Calculated properties

According to rev-vdW-DF2, the band of the bend of OH bonded to Si (mixed with the Si-O stretch of OH bonded to Si; motion of the slab's own bonds; 5 modes per cell) at the reacting site after the step O-SiMe3* + BCl3 → O-BCl2* + SiMe3Cl (earlier: SiMe3(NMe2) binds at O-H and loses NMe2 as HNMe2) on α-cristobalite SiO2(101) with 4.9 single silanols per nm² (1.6 nm² cell) (remark: not checked against measurements; the product may have lower forms) has an IR intensity per cell with the field normal to the surface of 380 km/mol.